Computed values

HSE06@PBE predicts that a nanosheet of trigonal ordered AlSe<sub>0.5</sub>S<sub>0.5</sub> (P3m1) (4 layers) (remark: doubtful) has an E<sub>vac</sub> − E<sub>VBM</sub> of 6.07 eV.
PBE+D2 gives the (010) surface of ZrTiO4 (P21212) (10.3 Å film) an E<sub>vac</sub> − E<sub>VBM</sub> of 6.71 eV.
DFT-PBEsol predicts that a (110)-oriented surface of c-BN (6.4 Å film) has an E<sub>vac</sub> − E<sub>VBM</sub> of 6.57 eV.
rev-vdW-DF2 predicts that a nanosheet of Hf<sub>3</sub>ZrSe<sub>6</sub>S<sub>2</sub> has an E<sub>vac</sub> − E<sub>VBM</sub> of 5.91 eV.
HSE06@PBE predicts that a nanosheet of monoclinic InSe (2 layers) has an E<sub>vac</sub> − E<sub>VBM</sub> of 5.84 eV.
When the (110) surface of GaSb (F-43m) is measured, the ionisation energy is 4.79 eV (single crystal, (110) face, 1x1 surface). DFT (LDA) predicts that a (110)-oriented surface of GaSb-I (8.8 Å film) has an E<sub>vac</sub> − E<sub>VBM</sub> of 4.77 eV.
DFT-PBEsol gives a (100)-oriented surface of PbFCl-type BaFI (13.8 Å film) an E<sub>vac</sub> − E<sub>VBM</sub> of 5.19 eV.
DFT-PBE predicts that the (010) surface of Ta2O5 (Cmmm) (13.0 Å film) has an E<sub>vac</sub> − E<sub>VBM</sub> of 5.55 eV.
DFT (LDA) gives a nanosheet of hexagonal WSeTe (P6<sub>3</sub>mc) (1 layer) (remark: doubtful) an E<sub>vac</sub> − E<sub>VBM</sub> of 5.29 eV.
DFT (LDA) predicts that a (11-20)-oriented surface of CuPt-type In<sub>0.5</sub>Ga<sub>0.5</sub>As (8.4 Å film) has an E<sub>vac</sub> − E<sub>VBM</sub> of 5.12 eV.
HSE06@PBE gives a nanosheet of triclinic Mo<sub>3</sub>Se<sub>2</sub>S<sub>4</sub> (P1) (1 layer) an E<sub>vac</sub> − E<sub>VBM</sub> of 5.76 eV.
DFT-PBEsol predicts that a (11-20)-oriented surface of trigonal In<sub>3</sub>AsSb<sub>2</sub> (P3m1) (9.0 Å film) has an E<sub>vac</sub> − E<sub>VBM</sub> of 4.69 eV.